Computed values

| Compound | System | Functional | Remark | Adsorbate C–N bond length [Å] | Adsorbate N–Si bond length [Å] | Longest intra-adsorbate Si-H bond length [Å] |
|---|---|---|---|---|---|---|
| SiH₃N(CH₃)₂/TaSi₂(101̄2) (Si termination, CH₃ precoverage 7.9 nm⁻²) | A = 1.53 nm² | rev-vdW-DF2 | the surface itself rearranges; an adsorbed state may be short-lived; it may split as it lands; the layer has a lower arrangement that the search missed | 1.46 | 1.74 | 1.50 |